Simulation summary

| Compound | Space group | System | Theory | Result |
|---|---|---|---|---|
| monoclinic GaSc4YN6 | P2/m | - | PBE | theoretical largest spacing between adjacent energy levels near the Fermi level 0.305 eV; theoretical ε(lowest unoccupied) − ε(highest occupied) 0.305 eV |
| hexagonal Sn3Ba | P6_3/mmc | (0001) surface, 5.4 Å thick layer | PBEsol | surface formation energy 0.49 J/m^2 |